1. monoclinic HfO2 (P21/c, No. 14), hydrogen interstitial next to a substitutional yttrium impurity at the hafnium site, global-minimum configuration found for each charge state: HSE06 (remark: the supercell may bias an open shell's anisotropy; not checked against measurements) lowest principal value of the elastic dipole (positive if it expands the crystal) (charge +1, Fermi level at the valence band top) 7.1 eV, middle principal value of the elastic dipole (positive if it expands the crystal) (charge +1, Fermi level at the valence band top) 11.7 eV, highest principal value of the elastic dipole (positive if it expands the crystal) (charge +1, Fermi level at the valence band top) 13.8 eV
2. (2×2)-O_fcc/Ir(111) at θ_O = 0.25, Cl atom (bonded to Ir of the surface; one of 3 alike) of reacted SnCl4 (split into ClSn (on Ir) and 3 × Cl (on Ir)), areal coverage of 0.98 per square nanometer: PBEsol ΔSCF on r2SCAN+rVV10 geometries (remark: its lab check passed, but had no case like this; other products may be lower) core-level Cl 2p3/2 binding energy (from the Fermi level, calibrated to one measured line) 197.46 eV
3. GaSb (F-43m), interstitial Zn at the Ga core of the 90° Shockley partial, Burgers vector 1/6⟨112⟩, line along ⟨110⟩, glide plane (111), core structure: glide set, with the double-period reconstruction, one defect per 17.3 Å of line: HSE06 on r2SCAN geometries (remark: the same calculation in r2SCAN missed its lab check in Si; an electronic state is unsure) binding energy to the dislocation (positive if they attract, charge 0) 0.79 eV
4. zinc-blende GaAs (F-43m, No. 216), substitutional platinum impurity at the gallium site, net charge -1 e: HSE06 (partly with r2SCAN force constants) + T-matrix (remark: not checked against measurements; the defect's scattering is probably a little low; a charged defect's resonance can depend on the cell's size; rough, as its electronic state depends on the k-points; the force constants are rough) lowest resonant phonon-scattering frequency (sharp or broad, from the scattering phase shifts) 1.2 THz
5. amorphous In-Ga-O with In:Ga = 1:5, O atom (neighbours Ga at 1.78 Å (which has 4 O), Ga at 1.85 Å (5 O), Ga at 2.03 Å (5 O)), sample 3, generated by quenching, no defect introduced, smeared by 1 eV, energy axis anchored to the peak position measured for ZnO: r2SCAN with half a core hole (remark: not checked against measurements; a learned potential made the glass) peak cross-section of the O K-edge absorption (1st of 4 peaks) 1.05 Mb, peak cross-section of the O K-edge absorption (2nd of 4 peaks) 0.95 Mb, peak cross-section of the O K-edge absorption (3rd of 4 peaks) 0.98 Mb, peak cross-section of the O K-edge absorption (4th of 4 peaks) 0.49 Mb
6. Al_Hf defect near the interface between amorphous HfO2 and the amorphous Al2O3 beneath it, z = 2.2 Å into a-HfO2 (z = 0 at interface 2), bonding neighbors: 6 O: TASK (remark: one site in one model; shallow levels aren't counted) stable charge with the Fermi level at the VBM of amorphous HfO2 1 e, stable charge with the Fermi level at the CBM of amorphous HfO2 -1 e
7. dissociative electron attachment to gas-phase Sc(OAc)3 forming OAc⁻ and Sc(OAc)2: ωB97M-V//ωB97X-D3(BJ) (remark: not checked against measurements) thermochemical threshold energy at 0 K 2.56 eV
8. amorphous Ga-Zn oxide (Ga:Zn = 1:1), O atom (bonded to 2 Ga and 1 Zn; 1.99 Å from the defect) at an O vacancy (charge +2; the missing O was bonded to 2 Ga and 1 Zn; nearest metals Zn at 2.1 Å, Ga at 2.1 Å, Ga at 2.5 Å, Ga at 3.1 Å and Ga at 3.7 Å): LAK on r2SCAN geometries (remark: such values missed their lab check; a learned potential made the glass; includes a lasting rearrangement of the glass) quadrupole coupling C_Q of ¹⁷O -3.52 MHz
9. Zn on Si's site near the interface of amorphous SiO2 on amorphous InGaZnO4 (model 2), 1.9 Å into the amorphous SiO2 from interface 2, at a site bonded to 4 O, Fermi level at the VBM of amorphous InGaZnO4, against hcp Zn and Si: r²SCAN (remark: one site in one model; includes a wider rearrangement of the stack; not converged with the cell's size; not checked against measurements) formation energy (charge -2) 9.01 eV
10. clean (0001) surface of hexagonal La2O3, surface O atom (bonded to O and 3 La; 1.4 Å below the adsorbate-free surface's top heavy atom) beside reacted SF6 (split into F4S (on La) and 2 × F (on La)), areal coverage of 0.83 per square nanometer: r2SCAN ΔSCF on r2SCAN+rVV10 geometries (remark: its lab check passed, but had no case like this; the substrate's O line converged slowly; other products may be lower; a little less sure, as it converged slowly) core-level O 1s binding-energy shift (relative to the substrate's own line) 3.03 eV, final-state (screening) part of the O 1s shift (relative to the substrate's own line) 0.42 eV
11. amorphous In-Ga-Zn-O (In:Ga:Zn = 1:1:4), hydroxyl's O at an O vacancy holding two H (charge +2): LAK on r2SCAN geometries (remark: such values missed their lab check; a learned potential made the glass; some sites aren't minima in HSE06) size of the quadrupole coupling C_Q of ¹⁷O (mean over 6 sites) 5.87 MHz, size of the quadrupole coupling C_Q of ¹⁷O (lowest of 6 sites) 4.75 MHz, size of the quadrupole coupling C_Q of ¹⁷O (highest of 6 sites) 6.84 MHz, scatter (1σ) of the size of the quadrupole coupling C_Q of ¹⁷O (over 6 sites) 0.68 MHz
12. 3C-SiC(001)-2×1 with H on all other surface sites, reaction BH2* → BH* + H* (decomposition of an adsorbed fragment; the group's H moves to a surface Si atom that is bonded to its site) at the two atoms of one dimer (Si-BH2 and bare Si), 1.52 nm² supercell: HSE06-D3(BJ)//r2SCAN+rVV10 (remark: not checked against measurements; other bonds change too; the surface rearranged as it relaxed) reaction energy -0.09 eV
13. hexagonal TaN (P-62m, No. 189), Re in solid solution, Δμi ≤ 0 and vacancy E_f ≥ 0 as the only bounds on the rich limits, no limits from other compounds: r²SCAN (remark: not checked against measurements; may not be converged with the cell's size; this route is in doubt) equilibrium activation energy of diffusion as an interstitial, from its most stable site (Ta-rich) 8.56 eV, equilibrium activation energy of diffusion as an interstitial, from its most stable site (N-rich) 11.26 eV
14. 2×1-reconstructed Ge(100) with SH and H sharing each dimer and no alternation of the SH side along the row, reaction S-H* + WF6 → S-WF5* + HF (first ligand exchange), 1.28 nm² supercell: HSE06-D3(BJ)//r2SCAN+rVV10 (remark: r2SCAN+rVV10 missed its lab check on barriers) activation barrier (from the adsorbed state) 1.03 eV, transition-state energy (relative to the separated reactants) 0.63 eV, reverse barrier (from the adsorbed products) 0.54 eV, overall barrier (largest rise from any state to a later one, desorption included) 1.03 eV
15. conversion of adsorbed Mo((CH3)3CN)2(N(CH3)2)2 into Mo(CH3C(CH2)(CH3)N)((CH3)3CN)(N(CH3)2)2* plus adsorbed H on Mo(110), CO precoverage 9.1 nm⁻², supercell area of 1.75 nm²: r2SCAN+rVV10//rev-vdW-DF2 (remark: the same calculation in rev-vdW-DF2 missed its lab check on clean surfaces' barriers; the barrier may be far too high, as the path may not begin at the reactant's lowest pose) activation barrier from the adsorbed reactant 1.57 eV, energy of the transition state relative to the gas-phase reactant 0.12 eV
16. amorphous In-Zn-O with In:Zn = 1:2, Zn atom (bonded to 4 O; 3.36 Å from the defect) at interstitial H (charge -1; as H on metal; nearest metals In at 1.9 Å, Zn at 2.0 Å, In at 2.2 Å, In at 3.2 Å and In at 3.2 Å): HSE06 on r2SCAN geometries (remark: such values missed their lab check; a learned potential made the glass; usually not the lowest form at this charge) quadrupole coupling C_Q of ⁶⁷Zn -26.6 MHz
17. short-circuited NiSi2(001)/HfO2(001)/NiSi2(001) capacitor with a ferroelectric Pca2_1 film and Ni-terminated electrodes, single-domain film of 8 cation layers, abrupt interfaces, fluorite NiSi2 coherently strained to the film, cubic fluorite as the polarization reference: r2SCAN+rVV10 (remark: this method missed its lab check; the electrode is strained by up to 6.7%; includes any change in the interface's bonding) change in the electron barrier on polarization switching (pointing away from the electrode minus toward it) -0.49 eV, effective screening length -0.036 Å
18. am-SiO2 with a surface OH concentration of 4.1 per nm², Zr atom (in C6H16N2Zr; bonded to 2 N, and to 2 O of the surface) of the adsorbed product of the step O-H* + O-Zr(NEtMe)3* → (O)2Zr(NEtMe)2* + HNEtMe (earlier: Zr(NEtMe)4 binds at O-H and loses NEtMe as HNEtMe), areal coverage of 0.69 per square nanometer: PBEsol ΔSCF on r2SCAN+rVV10 geometries (remark: not checked against measurements; one small patch, and a learned potential made the glass; the surface is metastable, as it has a lower form; the product may have lower forms; less sure for a transition metal in a compound) core-level Zr 3d5/2 binding-energy shift (relative to Zr bonded to 4 N in gaseous Zr(NEtMe)4) 1.48 eV
19. β-Ga2O3 (C2/m, No. 12), substitutional sulfur impurity at the oxygen site next to a substitutional sulfur impurity at the oxygen site, charge +1, spin 1/2, on the O site with 3 Ga at a mean 1.91 Å and the O site with 3 Ga at a mean 1.91 Å, about Ci symmetry, nucleus: S with 3 Ga at 2.22 to 2.36 Å and 1 S at 2.44 Å, part of the defect and with the most spin, mean of 2 alike: DD-PBE0 on HSE06 geometries (remark: this charge is never the stable one; the isotropic part lacks core polarization) isotropic ³³S hyperfine coupling a 117 MHz, axial ³³S hyperfine coupling b (A∥ = a + 2b) 37.9 MHz
20. O vacancy near the interface of a-Al2O3 on In2O3(001) in the bixbyite (Ia-3) structure, 0.0 Å from interface 2 on the amorphous Al2O3 side: TASK (remark: one site in one model; a metastable level in HSE06; the defect moves or rebonds away from this site; a nearby site is lower; a lower state of another sort isn't counted; the same calculation in HSE06 missed its lab check) transition level above valence band of bixbyite In2O3 (+1/0) 1.73 eV
21. formation of cyclo[C(CH2CH3)CH2CH2CHCH]* and H* from cyclo[C(CH2CH3)CH2CH2CH2CH]* on the CoSi2(110) facet with Co/Si termination: harmonic transition-state theory on RPBE//rev-vdW-DF2 log10 of the backward rate constant in s⁻¹ (300 °C, per site at unit coverages) 8.5, log10 of the reaction probability per collision from the gas (300 °C) -14.4
22. adsorbed CH3C(CH2)NH2 on Al-terminated NiAl(100): rev-vdW-DF2 zero-point energy change on adsorption 0.03 eV, net Bader charge on the adsorbate -1.49 e, work function change on adsorption (one adsorbate per 1.0 nm²) -0.52 eV, highest harmonic wavenumber of the adsorbate 3320 cm-1
23. amorphous Ga-Zn-O with Ga:Zn = 2:1, Zn atom (bonded to 4 O; 3.76 Å from the defect) at an O vacancy with one H 4.1 Å away (charge -1; as H on metal; the missing O was bonded to 2 Ga and 1 Zn; the metals nearest to the vacant site are Zn at 1.3 Å, Ga at 1.4 Å, Ga at 2.5 Å, Ga at 3.3 Å and Ga at 3.7 Å): r²SCAN (remark: such values missed their lab check; a learned potential made the glass; metals trap two of the electrons; includes a lasting rearrangement of the glass) quadrupole coupling C_Q of ⁶⁷Zn -26.7 MHz, field-gradient asymmetry η 0.73
24. otherwise H-terminated Si(110), band of the twist of SiH2 bonded to Ge and Si (mixed with the rock of SiH3 bonded to Si; one mode per cell) at the reacting site after the step Si2H6(g) → Si2H5* + H* (at two bonded surface atoms (bare Si and bare Ge)), 1.3 nm² surface cell: PBEsol (remark: not checked against measurements; the product may have lower forms; rough, from few k-points) infrared intensity (per cell, summed over both in-plane directions) 4.3 km/mol
25. N dangling bond (backed by three Ga) near the interface of HfO2 on GaN(0001), 1.2 Å into the GaN from interface 2, the N face, (000-1), of GaN against HfO2, total charge 0, reaction: N• + H2 → N-H + H: r2SCAN+rVV10 (remark: one path at one site in one model; not checked against measurements) reaction energy from separated reactants to separated products 0.06 eV
26. bimolecular gas-phase exchange GaF3 + In(CH3)3 → Ga(CH3)F2 + In(CH3)2F: ωB97X-D3(BJ) Ga-C distance (new bond in the first product) 1.93 Å, Ga-C Mayer bond order (new bond in the first product) 1.11, Hirshfeld charge on the Ga in the first product 0.69 e, In-F distance (new bond in the second product) 1.98 Å, In-F Mayer bond order (new bond in the second product) 0.78, Hirshfeld charge on the In in the second product 0.68 e
27. cubic Y2O3 (Ia-3, No. 206), substitutional nitrogen impurity at the oxygen site next to a substitutional nitrogen impurity at the oxygen site, global-minimum configuration found for each charge state: HSE06 (remark: depends on the cell's size; not checked against measurements) slope of the formation energy with tensile biaxial strain in the (001) plane (charge +4, Fermi level at the valence band top, minimum over orientations) -210 meV/%, slope of the formation energy with tensile biaxial strain in the (001) plane (charge +4, Fermi level at the valence band top, maximum over orientations) -111 meV/%, slope of the formation energy with tensile strain under uniaxial stress along [110] (charge +4, Fermi level at the valence band top, minimum over orientations) -119 meV/%, slope of the formation energy with tensile strain under uniaxial stress along [110] (charge +4, Fermi level at the valence band top, maximum over orientations) 4 meV/%
28. P in place of Si at the coincidence heterointerface of tetragonal MoSi2(110) and O-terminated trigonal α-quartz SiO2(0001), A = 1.59 nm² per solute, coincidence lattice of 9:7 surface meshes, azimuthal rotation 19°, SiO2 strained by 4.4% and 4%: RPBE (remark: not checked against measurements; an idealized interface, with no sites tried inside the SiO2; the partner has distorted) segregation energy from a substitutional site in bulk MoSi2 (negative if bound) (most stable site) -0.61 eV
29. amorphous In-Zn-O with In:Zn = 1:1, O atom (bonded to 2 In and 2 Zn at 1.96 to 2.26 Å), quenched sample no. 6, free of defects: r²SCAN (remark: such values missed their lab check; a learned potential made the glass) quadrupole coupling C_Q of ¹⁷O -1.43 MHz, field-gradient asymmetry η 0.24
30. reaction AlH(CH3)2* → AlH(CH3)* + CH3* on Al-terminated RuAl(100) whose surface already holds 1.9 PF3 per nm², supercell area of 1.07 nm²: RPBE//rev-vdW-DF2 (remark: it may split as it lands) activation barrier from the adsorbed reactant 0.80 eV
31. Ti substituting for Hf in a Ti3AlC(001)/monoclinic HfO2(001)/Ti3AlC(001) stack, in the m-HfO2 dielectric, 8.4 Å from the terminating plane of the electrode at interface 2, first shell of 7 O, density per area 7.5×10¹³ cm⁻²: LAK (remark: one site in one model; far spins add noise; not checked against measurements) formation energy at the electrode's Fermi level (against hcp Ti and hcp Hf) 1.01 eV
32. surface reaction NH3* + Cl* → NH2* + HCl* on an Si/Ti-terminated C54-TiSi2(131) slab in the a < b < c axis setting: harmonic transition-state theory on rev-vdW-DF2 (remark: this method missed its lab check on barriers; freeing the products takes more than this barrier; a reactant or product has no intact minimum) log10 of the forward rate constant in s⁻¹ (200 °C, per site at unit coverages) -10.0, log10 of the forward rate constant in s⁻¹ (300 °C, per site at unit coverages) -6.2, log10 of the forward rate constant in s⁻¹ (400 °C, per site at unit coverages) -3.5